Crystal & System & Method & Remark & Activation barrier (from the adsorbed state) [eV] & Transition-state energy (relative to the separated reactants) [eV] & Reverse barrier (from the adsorbed products) [eV] \\
\hline
amorphous SiO2 with 1.4 free OH per nm² & etch step (*O)2Si(OH)2 + H2O(g) + H2O(g) → (*O)Si(OH)3 + *OH + H2O(g) (H2O breaking the Si-O back bond, with a second H2O as the proton's relay; once the site has reacted with 1 H2O), at the Si that starts bonded to O at 1.61, O at 1.63, O at 1.63 and O at 1.64 Å, whose 1.61 Å bond breaks, 1.45 nm² cell & HSE06-D3(BJ)//r²SCAN+rVV10 & r2SCAN+rVV10 missed its lab check on barriers; a higher saddle may lie on the way; one patch of a glass that a learned potential made; one site of one small amorphous model; the barrier may be largely the molecule's release from another site; the saddle may be that of another motion; the surface is metastable, as it has a lower form & 2.53 & 0.37 & 1.17 \\